{"compound": "As2Se3", "space_group": "C2/m", "system": "Mn-on-As substitution (Mn_As), on the 4i site with 6 Se neighbours at a mean 2.68 Å", "method": "DD-RSH-CAM", "remark": "this charge state isn't settled", "distance from the Mn atom to its nearest neighbour, Se (charge -1) [Å]": 2.68, "displacement of the Mn atom from the lattice site (charge -1) [Å]": 0.11, "distance from the Mn atom to its nearest neighbour, Se (charge -3) [Å]": 2.66, "displacement of the Mn atom from the lattice site (charge -3) [Å]": 0.20}